Task: estimate the r2SCAN+rVV10 result for the etch step (*Si)2SiBr2 + Br(g) → (*Si)SiBr3 + *Si• (Br• breaking the Si-Si back bond; once the site has reacted with 1 HBr) on mono-H-terminated Si(111), one H per top-layer Si (1.15 nm² cell) (remark: the path was followed in a higher electronic state; without the halogen atom's spin-orbit coupling).
Answer: ΔE_ZPE for the reaction, from isolated reactants to product 0.01 eV

Task: estimate the r2SCAN+rVV10 result for the etch step (*Si)2(*SiF)GeF → the surface without it + GeF2(g) (GeF2 leaving, with its neighbour's F) on Si0.5Ge0.5(100) 2×1 with a single F bonded to each dimer atom (at a site where one Ge atom starts bonded to F at 1.74, Si at 2.40, Si at 2.41, Si at 2.46 Å, 1.22 nm² cell) (remark: for the first to leave a perfect terrace; one random arrangement of the alloy; other bonds change too).
Answer: zero-point contribution to ΔE_rxn to the separated products -0.11 eV